DFT results

compound	space group	system	theory	result
Be2SnGeP4	I-4	(102) surface	r2SCAN meta-GGA	surface energy 1.08 J/m2
K2ZrSe3	Cmc2_1	-	perturbation theory (r²SCAN)	electronic permittivity, as AMSET was given it 4.4
Ta9O21(PO4)	I-4	-	r2SCAN meta-GGA	density 7.32 g/cm³; energy above competing phases -10 meV/atom; cohesive energy 7.22 eV/atom
Na3MoO3F3	R3	-	HSE06 hybrid DFT	calculated band gap 5.59 eV